Relaxed structures from a DFT study of a regular O atom near the interface of amorphous SiO2 on β-Ga2O3(-201)

They can include metastable forms and reference structures, such as a clean host or a free molecule. Learned potentials proposed many of the starting structures, and made any amorphous part.

A reaction's end (Ga60HO156Si33, charge +1), relaxed in r2SCAN:
250
Lattice="10.5862 0 0 0.3246 10.5813 0 0 0 27.0751" pbc="T T T"
Ga 4.106 6.843 0.313
Ga 8.009 0.605 0.362
Ga 10.283 2.899 0.619
Ga 1.777 4.772 0.677
O 9.796 1.119 0.833
O 3.526 5.174 0.862
O 5.836 7.184 0.894
O 8.066 9.407 0.885
O 8.983 6.546 1.039
O 1.435 3.046 1.135
O 2.071 0.345 1.224
Ga 6.392 8.851 1.294
O 10.774 8.895 1.254
O 6.96 1.65 1.406
O 6.312 4.488 1.447
O 3.045 8.014 1.378
O 4.129 2.391 1.468
O 5.15 10.122 1.503
O 9.091 3.867 1.562
O 0.851 5.987 1.679
Ga 4.577 4.098 2.206
Ga 0.169 0.092 2.266
Ga 5.332 1.222 2.319
Ga 7.461 3.249 2.286
Ga 6.604 6.117 2.313
Ga 9.05 8.469 2.256
Ga 2.491 2.106 2.403
Ga 1.485 7.561 2.414
Ga 3.539 9.62 2.397
Ga 9.712 5.468 2.515
O 7.22 8.008 2.963
O 0.809 1.527 3.322
O 1.723 9.324 3.318
O 9.543 10.063 3.256
O 3.51 0.751 3.446
O 5.803 2.885 3.442
O 3.007 3.68 3.411
O 7.976 5.325 3.434
O 5.104 5.687 3.384
O 10.063 7.296 3.401
O 6.375 0.117 3.631
O 8.542 2.297 3.655
O 0.141 4.397 3.732
O 4.548 8.556 3.667
O 2.328 6.553 3.783
Ga 8.048 0.616 4.146
Ga 10.244 2.694 4.179
Ga 1.86 4.829 4.209
Ga 4.059 6.885 4.235
Ga 6.214 9.053 4.232
Ga 5.618 3.092 5.242
Ga 1.566 9.43 5.2
Ga 3.443 0.944 5.282
Ga 7.796 5.231 5.269
Ga 9.96 7.324 5.26
O 3.231 9.856 5.844
O 5.115 1.427 5.877
O 7.298 3.569 5.87
O 9.476 5.664 5.894
O 1.042 7.789 5.855
O 0.082 0.042 6.003
O 7.911 0.725 6.036
O 6.607 6.426 6.004
O 8.755 8.518 5.974
O 2.288 2.145 6.065
O 10.115 2.818 6.06
O 4.466 4.264 6.068
O 1.696 4.924 6.079
O 3.869 7.045 6.085
O 6.04 9.179 6.061
Ga 8.331 2.464 7.044
Ga 2.103 6.68 7.049
Ga 9.422 10.041 7.003
Ga 6.124 0.37 7.095
Ga 0.732 1.56 7.051
Ga 2.921 3.676 7.078
Ga 10.534 4.553 7.076
Ga 5.074 5.809 7.064
Ga 7.227 7.933 7.063
Ga 4.255 8.813 7.085
O 9.526 1.221 8.063
O 1.137 3.314 8.121
O 3.292 5.424 8.08
O 0.568 6.084 8.12
O 5.471 7.571 8.067
O 2.711 8.207 8.106
O 7.646 9.68 8.05
O 4.885 10.36 8.105
O 6.811 1.884 8.175
O 8.983 3.947 8.168
O 1.72 0.511 8.335
O 6.112 4.756 8.31
O 8.267 6.844 8.289
O 10.423 8.976 8.267
O 3.937 2.631 8.377
Ga 9.969 7.286 8.809
Ga 1.54 9.403 8.846
Ga 5.623 3.091 8.919
Ga 7.803 5.165 8.86
Ga 3.412 0.951 8.956
Ga 9.363 1.353 9.885
Ga 3.106 5.569 9.908
Ga 5.265 7.729 9.909
Ga 7.451 9.797 9.893
Ga 1.01 3.418 9.971
O 4.795 6.025 10.413
O 6.99 8.098 10.414
O 9.13 10.295 10.435
O 0.397 1.816 10.594
O 2.662 3.914 10.586
O 5.939 0.332 10.717
O 2.042 6.826 10.713
O 9.832 7.324 10.677
O 4.181 8.956 10.67
O 1.323 9.471 10.695
O 3.16 1.173 10.786
O 5.668 3.284 10.806
O 10.441 4.627 10.831
O 7.693 5.203 10.757
O 8.301 2.337 11.233
Ga 7.99 7.04 11.6
Ga 10.226 9.195 11.598
Ga 5.66 5.002 11.71
Ga 0.546 6.225 11.652
Ga 2.702 8.394 11.737
Ga 6.452 1.758 11.779
Ga 8.916 4.174 11.811
Ga 1.484 0.708 11.89
Ga 4.66 10.458 11.942
Ga 3.523 2.822 11.975
O 8.672 8.643 12.471
O 6.369 6.452 12.607
O 10.379 0.195 12.651
O 4.828 1.654 12.734
O 2.951 10.03 12.694
O 4.193 4.436 12.839
O 0.725 7.872 12.811
Ga 9.116 1.438 12.904
O 1.924 2.326 12.912
O 8.942 5.912 12.94
O 1.433 5.168 12.971
O 3.667 7.286 12.968
O 5.713 9.385 13.16
O 7.469 0.761 13.269
O 9.645 3.163 13.281
H 5.789 3.108 13.537
O 6.654 3.588 13.538
Ga 7.492 9.519 13.526
Ga 3.085 5.716 13.627
Ga 0.829 3.565 13.707
Ga 5.397 7.639 13.704
Si 8.416 6.556 14.418
Si 0.57 7.874 14.446
O 7.373 7.825 14.501
O 0.866 9.369 14.936
O 1.677 6.83 15.027
O 9.785 7.213 15.015
Si 6.975 3.88 15.16
O 7.826 5.255 15.233
O 0.708 4.197 15.415
O 4.798 7.228 15.372
O 9.218 0.336 15.653
O 7.698 2.539 15.689
O 3.118 5.132 15.726
O 5.513 3.994 15.85
Si 1.475 5.486 15.962
Si 0.463 10.397 16.113
O 1.101 1.113 16.313
Si 8.106 1.196 16.496
O 3.176 2.753 16.474
Si 4.081 4.076 16.579
Si 4.819 8.005 16.752
O 3.873 9.348 16.84
O 6.819 0.315 16.93
O 6.348 8.442 17.143
Si 2.058 1.957 17.34
O 0.876 5.95 17.355
O 0.497 9.487 17.433
O 8.915 1.608 17.819
O 4.204 7.105 17.968
Si 6.71 9.741 18.029
O 4.258 4.539 18.118
O 8.117 4.083 18.17
O 2.959 1.002 18.253
O 1.225 2.914 18.348
Si 3.767 10.059 18.311
O 6.399 6.013 18.744
O 9.065 6.406 18.674
Si 10.686 6.255 18.753
O 5.319 10.073 18.848
Si 8.436 2.683 18.915
Si 4.789 5.904 18.864
Si 0.958 9.167 18.955
O 7.959 9.479 19.032
Si 7.847 5.412 19.074
O 2.552 9.369 19.157
O 0.677 7.629 19.321
O 7.03 2.204 19.568
O 0.473 5.039 19.726
Si 0.58 3.431 19.759
O 10.521 10.088 19.826
O 9.68 2.808 19.931
Si 8.975 9.783 20.272
O 4.281 6.006 20.387
O 7.842 4.947 20.619
O 8.07 0.45 21.096
Si 6.904 1.552 21.06
O 1.41 3.072 21.068
O 5.45 0.884 21.259
O 9.083 8.549 21.314
O 3.281 10.311 21.723
Si 7.261 4.351 22.019
Si 4.368 5.629 21.979
O 7.283 2.731 22.094
Si 4.114 0.828 22.169
O 3.536 2.318 22.219
O 5.702 4.739 22.172
Si 2.329 3.359 22.364
O 3.008 4.824 22.361
O 0.871 8.806 22.542
Si 9.81 8.665 22.768
Si 2.148 9.794 22.83
O 4.506 6.909 22.958
O 8.244 4.939 23.146
O 1.177 0.598 23.325
O 9.259 10.022 23.483
O 9.31 7.357 23.583
O 4.573 0.494 23.681
O 1.443 3.12 23.726
O 3.063 9.2 24.02
Si 8.259 6.226 24.127
O 6.727 6.654 24.275
Si 0.896 1.746 24.4
Si 5.215 7.19 24.419
O 9.9 1.626 24.735
O 5.512 8.766 24.729
Si 4.397 9.905 24.656
Si 8.982 0.257 24.876
O 8.725 5.78 25.592
O 4.266 6.651 25.594
O 7.662 0.726 25.651
O 1.628 1.461 25.835
O 9.926 9.713 25.892
O 4.063 10.525 26.115
O 0.236 7.238 26.288
O 1.803 9.393 26.323
Si 2.241 0.196 26.662
O 0.145 4.637 26.695
Si 9.797 6.042 26.745
Si 0.371 8.789 26.674

A reaction's end (Ga60HO156Si33, charge +1), relaxed in r2SCAN:
250
Lattice="10.5862 0 0 0.3246 10.5813 0 0 0 27.0751" pbc="T T T"
Ga 4.101 6.843 0.299
Ga 7.998 0.602 0.373
Ga 10.269 2.895 0.644
Ga 1.762 4.769 0.69
O 9.787 1.112 0.843
O 3.515 5.174 0.848
O 5.826 7.182 0.901
O 8.054 9.403 0.899
O 1.431 3.035 1.127
O 8.969 6.537 1.053
O 2.076 0.331 1.224
Ga 6.38 8.847 1.318
O 10.766 8.887 1.27
O 6.95 1.646 1.421
O 3.042 8.005 1.389
O 4.12 2.387 1.483
O 6.298 4.483 1.463
O 5.141 10.121 1.529
O 9.078 3.861 1.587
O 0.84 5.979 1.701
Ga 4.56 4.099 2.216
Ga 0.156 0.086 2.281
Ga 5.322 1.221 2.342
Ga 7.446 3.245 2.309
Ga 6.587 6.114 2.328
Ga 9.037 8.467 2.275
Ga 2.479 2.102 2.411
Ga 1.483 7.554 2.427
Ga 3.529 9.616 2.416
Ga 9.696 5.467 2.538
O 7.202 8.007 2.98
O 0.794 1.529 3.323
O 1.713 9.32 3.333
O 9.529 10.06 3.272
O 2.985 3.685 3.412
O 5.084 5.686 3.394
O 10.041 7.293 3.421
O 3.492 0.752 3.467
O 5.787 2.881 3.462
O 7.957 5.321 3.453
O 6.363 0.113 3.656
O 8.529 2.29 3.674
O 4.535 8.553 3.69
O 10.713 4.392 3.751
O 2.315 6.551 3.804
Ga 8.036 0.612 4.173
Ga 10.231 2.689 4.2
Ga 1.844 4.828 4.23
Ga 4.046 6.881 4.26
Ga 6.198 9.051 4.26
Ga 1.55 9.424 5.22
Ga 3.42 0.944 5.305
Ga 5.596 3.089 5.263
Ga 7.775 5.232 5.291
Ga 9.938 7.328 5.283
O 5.093 1.425 5.903
O 7.277 3.567 5.886
O 9.456 5.666 5.912
O 1.024 7.784 5.874
O 3.215 9.854 5.869
O 0.06 0.04 6.007
O 6.587 6.427 6.028
O 8.729 8.523 6.001
O 7.891 0.728 6.064
O 2.259 2.148 6.083
O 10.093 2.817 6.08
O 4.44 4.26 6.088
O 1.675 4.922 6.102
O 3.85 7.04 6.109
O 6.02 9.18 6.09
Ga 9.401 10.045 7.027
Ga 6.105 0.371 7.127
Ga 0.706 1.558 7.069
Ga 8.308 2.467 7.071
Ga 2.886 3.679 7.103
Ga 10.508 4.551 7.103
Ga 5.051 5.805 7.087
Ga 2.083 6.674 7.079
Ga 7.201 7.941 7.098
Ga 4.239 8.812 7.117
O 9.52 1.211 8.08
O 3.272 5.418 8.115
O 0.542 6.082 8.143
O 5.452 7.563 8.094
O 2.696 8.198 8.126
O 7.618 9.698 8.099
O 4.869 10.362 8.144
O 6.784 1.896 8.202
O 1.095 3.318 8.164
O 8.948 3.959 8.175
O 1.695 0.497 8.344
O 6.082 4.746 8.332
O 8.241 6.851 8.311
O 10.41 8.972 8.272
O 3.887 2.624 8.389
Ga 9.946 7.29 8.823
Ga 5.559 3.084 8.931
Ga 7.773 5.175 8.878
Ga 1.524 9.388 8.862
Ga 3.375 0.945 8.979
Ga 9.464 1.259 9.914
Ga 5.262 7.701 9.942
Ga 0.961 3.432 10.028
Ga 3.113 5.544 9.956
Ga 7.418 9.853 9.957
H 7.622 2.781 10.29
O 6.974 8.127 10.44
O 4.806 5.997 10.46
O 9.144 10.251 10.45
O 0.453 1.776 10.618
O 2.634 3.896 10.624
O 9.816 7.306 10.686
O 4.175 8.941 10.684
O 1.307 9.447 10.707
O 3.17 1.156 10.806
O 5.68 3.226 10.815
O 7.669 5.205 10.772
O 2.021 6.79 10.753
O 6.007 0.388 10.903
O 8.271 2.45 10.929
O 10.372 4.563 10.965
Ga 7.983 7.031 11.583
Ga 10.218 9.17 11.62
Ga 5.726 4.941 11.743
Ga 0.502 6.189 11.682
Ga 2.691 8.373 11.745
Ga 1.485 0.696 11.919
Ga 3.523 2.798 12.018
Ga 8.793 4.143 12.004
Ga 4.649 10.454 11.957
Ga 6.388 1.84 12.114
O 8.661 8.622 12.492
O 6.38 6.445 12.633
O 10.387 0.151 12.681
O 2.932 10.001 12.706
O 4.72 1.588 12.846
O 4.222 4.409 12.818
O 0.697 7.857 12.831
O 8.978 5.923 12.946
O 1.927 2.3 12.95
O 1.428 5.164 13.008
O 3.65 7.272 12.993
O 7.008 3.61 13.152
O 5.666 9.366 13.194
O 7.51 0.732 13.343
O 9.679 2.997 13.304
Ga 9.25 1.226 13.542
Ga 7.439 9.484 13.498
Ga 3.112 5.667 13.582
Ga 0.831 3.549 13.701
Ga 5.378 7.611 13.715
Si 8.395 6.569 14.407
O 7.356 7.834 14.52
Si 0.543 7.874 14.461
Si 6.97 3.86 14.808
O 0.846 9.382 14.944
O 9.753 7.231 15.037
O 7.783 5.235 15.137
O 1.646 6.866 15.073
O 0.696 4.188 15.414
O 4.812 7.205 15.396
O 9.324 0.545 15.492
O 7.645 2.541 15.506
O 5.483 3.962 15.463
O 3.119 5.134 15.602
Si 1.481 5.481 15.929
Si 0.535 10.455 16.09
O 1.186 1.143 16.29
Si 8.092 1.283 16.4
O 3.232 2.79 16.406
Si 4.168 4.098 16.38
Si 4.844 8.02 16.748
O 6.908 0.286 16.844
O 3.912 9.376 16.809
O 6.379 8.453 17.125
Si 2.142 2.015 17.31
O 0.948 5.896 17.367
O 0.421 9.602 17.431
O 8.924 1.697 17.697
O 4.465 4.585 17.896
O 4.231 7.151 17.991
Si 6.763 9.753 17.99
O 3.058 1.067 18.213
O 8.08 4.109 18.156
O 1.295 2.949 18.328
Si 3.817 10.11 18.267
Si 10.744 6.258 18.738
O 9.124 6.401 18.662
Si 4.852 5.906 18.799
O 6.457 6.105 18.777
O 5.375 10.119 18.798
Si 8.443 2.705 18.864
Si 0.967 9.218 18.924
O 8.005 9.506 19.003
Si 7.883 5.44 19.073
O 2.558 9.455 19.083
O 0.724 7.665 19.242
O 7.071 2.151 19.529
Si 0.613 3.446 19.732
O 0.52 5.059 19.741
O 9.71 2.816 19.847
O 10.545 10.099 19.845
O 4.287 5.885 20.311
Si 8.997 9.778 20.273
O 7.887 4.95 20.612
Si 6.925 1.534 21.039
O 8.088 0.432 21.108
O 1.392 3.052 21.061
O 5.474 0.863 21.259
O 9.098 8.534 21.302
O 3.3 10.274 21.708
Si 4.381 5.587 21.926
Si 7.289 4.344 22.001
O 7.312 2.724 22.053
O 5.726 4.718 22.139
Si 4.123 0.807 22.153
O 3.541 2.295 22.154
Si 2.335 3.332 22.342
O 3.021 4.794 22.332
O 0.877 8.783 22.53
Si 9.817 8.647 22.765
Si 2.155 9.772 22.814
O 4.508 6.874 22.904
O 8.26 4.915 23.147
O 1.185 0.583 23.291
O 9.272 10.001 23.49
O 9.309 7.338 23.573
O 4.541 0.507 23.684
O 1.473 3.09 23.718
O 3.058 9.183 24.014
Si 8.258 6.209 24.122
O 6.719 6.622 24.243
Si 0.922 1.715 24.391
Si 5.212 7.175 24.371
O 5.526 8.756 24.637
Si 4.399 9.885 24.639
O 9.928 1.598 24.737
Si 8.995 0.241 24.884
O 8.71 5.783 25.597
O 4.27 6.674 25.572
O 7.676 0.723 25.655
O 1.672 1.417 25.812
O 9.925 9.695 25.904
O 4.082 10.457 26.122
O 0.226 7.223 26.306
O 1.803 9.364 26.333
Si 2.26 0.159 26.667
O 10.709 4.63 26.712
Si 0.367 8.774 26.691
Si 9.778 6.034 26.759

A reaction's end (Ga60HO156Si33, charge +1), relaxed in r2SCAN:
250
Lattice="10.5862 0 0 0.3246 10.5813 0 0 0 27.0751" pbc="T T T"
Ga 4.099 6.833 0.308
Ga 8 0.597 0.362
Ga 10.271 2.892 0.625
Ga 1.766 4.763 0.683
O 9.786 1.111 0.837
O 3.516 5.165 0.861
O 5.826 7.173 0.898
O 8.056 9.397 0.885
O 8.977 6.541 1.042
O 1.423 3.037 1.14
O 2.066 0.338 1.225
Ga 6.382 8.841 1.296
O 10.768 8.889 1.256
O 6.949 1.64 1.407
O 3.035 8.002 1.379
O 4.118 2.381 1.473
O 6.301 4.478 1.454
O 5.14 10.111 1.509
O 9.078 3.858 1.568
O 0.84 5.975 1.687
Ga 4.565 4.088 2.21
Ga 0.157 0.083 2.269
Ga 5.322 1.212 2.323
Ga 7.449 3.237 2.292
Ga 6.591 6.107 2.32
Ga 9.04 8.457 2.256
Ga 2.479 2.095 2.408
Ga 1.476 7.55 2.417
Ga 3.528 9.611 2.4
Ga 9.698 5.458 2.521
O 7.208 7.998 2.966
O 0.796 1.515 3.327
O 1.71 9.314 3.321
O 9.532 10.05 3.26
O 5.79 2.874 3.448
O 2.993 3.671 3.415
O 7.963 5.315 3.443
O 5.09 5.676 3.389
O 10.047 7.285 3.407
O 3.496 0.741 3.452
O 6.364 0.107 3.634
O 8.529 2.283 3.662
O 10.711 4.385 3.739
O 4.535 8.546 3.671
O 2.314 6.542 3.789
Ga 8.037 0.602 4.156
Ga 10.231 2.681 4.189
Ga 1.844 4.818 4.213
Ga 4.046 6.875 4.238
Ga 6.2 9.044 4.234
Ga 5.601 3.074 5.248
Ga 1.541 9.422 5.203
Ga 3.421 0.935 5.288
Ga 7.781 5.214 5.277
Ga 9.94 7.311 5.266
O 3.209 9.845 5.844
O 5.095 1.411 5.882
O 7.28 3.554 5.88
O 9.458 5.652 5.908
O 1.022 7.778 5.858
O 0.057 0.029 6.013
O 7.893 0.704 6.045
O 6.592 6.407 6.017
O 8.736 8.502 5.987
O 2.261 2.134 6.071
O 10.093 2.805 6.071
O 4.452 4.247 6.079
O 1.673 4.911 6.083
O 3.854 7.031 6.088
O 6.025 9.166 6.064
Ga 2.082 6.668 7.044
Ga 9.4 10.026 7.022
Ga 6.105 0.347 7.101
Ga 0.706 1.549 7.068
Ga 8.313 2.447 7.053
Ga 2.897 3.662 7.084
Ga 10.514 4.538 7.092
Ga 5.059 5.791 7.072
Ga 7.212 7.917 7.073
Ga 4.234 8.801 7.078
O 9.5 1.208 8.081
O 1.108 3.304 8.141
O 3.266 5.409 8.073
O 0.553 6.069 8.137
O 5.457 7.564 8.06
O 2.695 8.188 8.11
O 7.621 9.657 8.071
O 4.862 10.343 8.11
O 6.793 1.863 8.173
O 8.961 3.933 8.183
O 1.697 0.491 8.333
O 6.091 4.744 8.339
O 8.244 6.828 8.314
O 10.405 8.954 8.273
O 3.912 2.613 8.374
Ga 9.95 7.268 8.827
Ga 5.6 3.061 8.906
Ga 7.788 5.147 8.89
Ga 1.521 9.385 8.85
Ga 3.385 0.935 8.96
Ga 9.322 1.351 9.909
Ga 3.028 5.566 9.89
Ga 5.227 7.757 9.885
Ga 7.428 9.779 9.922
Ga 0.965 3.414 10.001
O 4.72 6.063 10.375
O 9.113 10.278 10.437
O 6.944 8.077 10.458
O 0.363 1.803 10.606
O 2.626 3.912 10.594
O 5.937 0.332 10.743
O 1.989 6.816 10.729
O 9.803 7.308 10.696
O 4.136 8.963 10.657
O 1.298 9.458 10.695
O 3.121 1.165 10.781
O 5.629 3.256 10.792
O 7.665 5.194 10.791
O 10.384 4.604 10.89
O 8.265 2.32 11.285
Ga 5.558 4.988 11.583
Ga 7.982 7.021 11.623
Ga 10.206 9.185 11.602
Ga 0.505 6.204 11.69
Ga 2.672 8.381 11.742
Ga 1.464 0.695 11.89
Ga 6.404 1.765 11.851
Ga 8.856 4.144 11.91
Ga 4.634 10.443 11.94
Ga 3.519 2.793 11.996
O 8.642 8.647 12.469
O 10.362 0.172 12.658
O 4.78 1.591 12.739
O 6.337 6.318 12.664
O 2.926 10.01 12.695
O 4.194 4.417 12.804
O 0.717 7.878 12.826
Ga 9.108 1.415 12.941
O 1.92 2.304 12.924
O 1.423 5.156 12.991
O 8.949 5.951 13.005
O 3.665 7.264 12.957
O 5.696 9.338 13.13
O 7.447 0.767 13.321
O 9.679 3.122 13.319
H 6.8 4.876 13.298
O 6.996 3.903 13.477
Ga 7.462 9.523 13.524
Ga 3.091 5.684 13.6
Ga 0.845 3.542 13.734
Ga 5.384 7.61 13.709
Si 8.46 6.615 14.493
O 7.359 7.83 14.496
Si 0.607 7.92 14.463
O 0.949 9.408 14.94
O 1.683 6.844 15.031
O 9.803 7.329 15.064
Si 7.073 3.945 15.16
O 0.738 4.201 15.436
O 7.896 5.344 15.377
O 4.802 7.247 15.387
O 9.281 0.38 15.623
O 7.732 2.554 15.624
O 3.153 5.143 15.675
O 5.57 4.037 15.757
Si 1.512 5.496 15.958
Si 0.523 10.443 16.103
O 1.159 1.158 16.305
Si 8.149 1.225 16.457
O 3.245 2.782 16.46
Si 4.152 4.107 16.52
Si 4.843 8.041 16.755
O 3.903 9.388 16.836
O 6.871 0.335 16.899
O 6.378 8.475 17.126
Si 2.118 2.002 17.331
O 0.936 5.957 17.364
O 0.531 9.544 17.431
O 8.945 1.658 17.78
O 4.236 7.154 17.985
Si 6.752 9.772 18.009
O 4.345 4.585 18.053
O 8.106 4.106 18.159
O 3.01 1.047 18.252
O 1.281 2.958 18.338
Si 3.807 10.101 18.307
O 9.116 6.41 18.672
O 6.442 6.077 18.761
Si 10.738 6.275 18.754
O 5.365 10.113 18.831
Si 8.457 2.708 18.895
Si 4.832 5.937 18.851
Si 0.994 9.205 18.948
O 8 9.505 19.012
Si 7.878 5.439 19.072
O 2.587 9.415 19.151
O 0.718 7.662 19.3
O 7.064 2.2 19.555
Si 0.62 3.456 19.748
O 0.528 5.068 19.739
O 10.552 10.11 19.829
O 9.712 2.844 19.896
Si 9.005 9.797 20.265
O 4.3 5.991 20.37
O 7.871 4.959 20.613
O 8.091 0.454 21.097
Si 6.927 1.559 21.051
O 1.43 3.069 21.063
O 5.47 0.899 21.259
O 9.108 8.556 21.301
O 3.302 10.314 21.726
Si 7.284 4.36 22.009
Si 4.385 5.627 21.965
O 7.31 2.74 22.079
Si 4.137 0.83 22.174
O 3.551 2.316 22.233
O 5.724 4.743 22.159
Si 2.343 3.358 22.363
O 3.027 4.822 22.353
O 0.886 8.809 22.539
Si 9.825 8.669 22.761
Si 2.164 9.798 22.828
O 4.516 6.906 22.949
O 8.262 4.944 23.142
O 1.19 0.601 23.322
O 9.272 10.024 23.479
O 9.319 7.362 23.575
O 4.598 0.484 23.682
O 1.451 3.122 23.724
O 3.074 9.202 24.02
Si 8.269 6.232 24.121
O 6.734 6.654 24.265
Si 0.905 1.747 24.399
Si 5.221 7.183 24.415
O 9.91 1.621 24.737
O 5.515 8.757 24.739
Si 4.408 9.902 24.659
Si 8.989 0.254 24.876
O 7.668 0.724 25.649
O 8.728 5.789 25.589
O 4.271 6.637 25.589
O 1.637 1.46 25.835
O 9.925 9.704 25.892
O 4.067 10.523 26.117
O 0.241 7.231 26.297
O 1.803 9.391 26.323
Si 2.244 0.193 26.663
O 10.721 4.63 26.7
Si 9.795 6.039 26.749
Si 0.372 8.785 26.676
